We ran r²SCAN+rVV10 on C12H16FNO4 (No. 2) and found that its electrons per atom (filled shells, C 2p) is 2.7, its band centre from the valence band top (filled shells, C 2p) is -5.44 eV, its electrons per atom (filled shells, H 1s) is 0.7, its band centre from the valence band top (filled shells, H 1s) is -5.93 eV, its electrons per atom (filled shells, O 2p) is 4.5 and its band centre from the valence band top (filled shells, O 2p) is -3.57 eV. When Y3PdCd3Ge2 (P-62m) is calculated with DFT-r2SCAN, the electrons per atom (filled shells, Y 4d) is 2.2, the band centre from the Fermi level (filled shells, Y 4d) is -2.25 eV, the electrons per atom (filled shells, Pd 4d) is 9.4, the band centre from the Fermi level (filled shells, Pd 4d) is -3.10 eV, the electrons per atom (filled shells, Cd 4d) is 9.9 and the band centre from the Fermi level (filled shells, Cd 4d) is -9.15 eV.